rev-vdW-DF2 gives the sublimation Hf2(NMe2)8(s) → Hf2(NMe2)8(g) (molecular crystal, space group C2/c, 2 formula units per primitive cell) (remark: this method missed its lab check on differences between like compounds) a change in zero-point energy on sublimation of -2.0 kJ/mol. rev-vdW-DF2 predicts that solid-phase HgI2 (molecular crystal, space group Cmc21, 2 formula units per primitive cell) (remark: this method missed its lab check on differences between like compounds) has a change in zero-point energy on sublimation of -0.7 kJ/mol.